Computed values

The V_{K}^0 defect in KPd2O3 [R-3m] (relative to the pure elements, supercell of 24 atoms) was studied in MACE-MPA-0 (machine-learned potential), where its ΔEf equals 2.55 eV.
Within PET-MAD-S 1.6 (machine-learned potential), the V_{Zn}^0 defect (site 2 of 5) in Zn5SSe3Te [Imm2] (relative to the pure elements, supercell of 30 atoms) is found to have a ΔEf of 2.61 eV.
The V_{Ta}^0 defect (site 1 of 2) in LuScTa2O8 [C2] (relative to the pure elements, supercell of 24 atoms) was studied in r2SCAN, where its ΔEf equals 17.52 eV.
Within PET-OMAD-S (machine-learned potential), the C_{N}^0 defect in TaNbCN [P6_3mc] ((0001) biaxial strain ε = -0.8%, 32-atom cell, relative to the pure elements) is found to have a ΔEf of 1.33 eV.
The V_{Na}^0 defect (11-fold site) in Na3BN2 [P2_1/c] (relative to the pure elements, supercell of 24 atoms) was studied in MACE-MPA-0 (machine-learned potential), where its ΔEf equals 0.48 eV.
Within PBEsol+D3, a neutral O vacancy (next to 6 Zn) in MgZn3O4 [Pm-3m] (32-atom cell, from the pure elements) (remark: doubtful: it includes the strain energy of another functional's geometry) is found to have a ΔEf of 4.75 eV.
Within PBEsol, the O_{i}^0 defect in ordered Hf0.75Ti0.25O2 [I-42m] (relative to the pure elements, supercell of 24 atoms) (remark: doubtful) is found to have a ΔEf of 1.68 eV.
Within PBEsol, the V_{C}^0 defect (site 2 of 5) in ordered Sn0.2Si0.8C [P3m1] (relative to the pure elements, supercell of 30 atoms) is found to have a ΔEf of -0.04 eV.
Within r2SCAN, the Pd_{Se}^0 defect in orthorhombic palladium diselenide [Pbca] (in the palladium-rich limit, using a cell of 24 atoms) (remark: doubtful: it includes the strain energy of another functional's geometry) is found to have a ΔEf of 0.53 eV.
The V_{Zn}^0 defect in ordered Mg0.6Zn0.4O [R-3m] (relative to the pure elements, supercell of 40 atoms) was studied in PBE (remark: doubtful: it includes the strain energy of another functional's geometry), where its ΔEf equals 5.79 eV.
The V_{C}^0 defect (site 1 of 6) in PbSi5C6 [Pm] (relative to the pure elements, supercell of 24 atoms) was studied in PBE+D3(BJ) (remark: doubtful: it includes the strain energy of another functional's geometry), where its ΔEf equals 1.67 eV.
A neutral H interstitial in PbGeO3 [C2/m] (30-atom cell, from the pure elements) was studied in r2SCAN (remark: doubtful: it includes the strain energy of another functional's geometry), where its ΔEf equals 0.21 eV.
The Te_{Sb}^0 defect in rhombohedral antimony telluride [R-3m] (in the antimony-rich limit, using a cell of 35 atoms) was studied in PBE+D3(BJ), where its ΔEf equals 1.08 eV.
The V_{Zr}^0 defect in Ba2ZrTiO6 [Fm-3m] (relative to the pure elements, supercell of 40 atoms) was studied in PBE, where its ΔEf equals 14.80 eV.
Within PET-OMat-S (machine-learned potential), the V_{Ta}^0 defect in TaSTe [I-4m2] (relative to the pure elements, supercell of 24 atoms) is found to have a ΔEf of 2.41 eV.
The V_{N}^0 defect (site 2 of 2) in Sc2AlN3 [Immm] (relative to the pure elements, supercell of 30 atoms) was studied in PET-OMat-S (machine-learned potential), where its ΔEf equals 3.73 eV.